Computed values

crystal & space group & case & functional & remark & energy of formation [eV] \\
\hline
TaAl$_2$ & Pnma, No. 62 & neutral Al-site vacancy (site 1 of 2), 24-atom simulation cell, Ta-rich chemical potentials & HSE06 & doubtful: it includes the strain energy of another functional's geometry & 1.8 \\
ordered Hf$_{0.625}$Zr$_{0.375}$C & P3m1, No. 156 & neutral Zr-site vacancy (site 2 of 3), 48-atom supercell, elemental reference states & r²SCAN & - & 8.0 \\
LaPt$_3$Al$_2$ & P6/mmm, No. 191 & neutral Al-site vacancy, 36-atom supercell, elemental reference states & MACE-MPA-0 (machine-learned potential) & - & 1.8 \\
In3S4 & P-1 & neutral B interstitial, 35-atom cell, In-rich & r2SCAN+D3(BJ) & - & 1.5 \\
ZrIrAs & P31m, No. 157 & neutral As-site vacancy (next to 3 Ir and 6 Zr), 27-atom supercell, elemental reference states & PBEsol & - & 2.7 \\
double perovskite Ca$_2$AlNbO$_6$ & - & neutral O interstitial, 40-atom supercell, elemental reference states & MACE-MPA-0+D3(BJ) (machine-learned potential) & - & 1.5 \\
K2CO3 & P21/c & neutral O vacancy (site 3 of 3), 24-atom cell, from the pure elements & vdW-DF-cx & doubtful: it includes the strain energy of another functional's geometry & 4.8 \\
HfZr$_2$CrN$_4$ & I$\bar{4}$m2, No. 119 & neutral Hf-site vacancy, 32-atom supercell, elemental reference states & PBEsol & - & 3.7 \\
Sr$_2$RuAlO$_6$ & Fm$\bar{3}$m, No. 225 & neutral Sr-site vacancy, 40-atom supercell, elemental reference states & LDA & not the ground state; doubtful: it includes the strain energy of another functional's geometry & 8.1 \\
CoCN$_2$ (cobalt carbodiimide) & P6$_3$/mmc, No. 194 & neutral C-site vacancy, 32-atom supercell, elemental reference states & SevenNet-l3i5 (machine-learned potential) & - & 0.9 \\
Mg$_2$Ta$_2$Ir$_3$ & R$\bar{3}$m, No. 166 & neutral Ir-site vacancy (14-fold site), 28-atom supercell, elemental reference states & PBEsol & - & 1.7 \\
In$_2$NP & Cm, No. 8 & neutral In-site vacancy (site 1 of 6), 36-atom supercell, elemental reference states & PBEsol & - & 3.0 \\